DFT results

According to rev-vdW-DF2, platinum substituted for one ruthenium atom 4.2 Å beneath the CsCl-type RuSi(110) surface terminated by both ruthenium and silicon (remark: this method missed its lab check on pure metals) has a Pt_Ru defect formation energy with chemical potentials from solid Pt and solid Ru of 0.64 eV.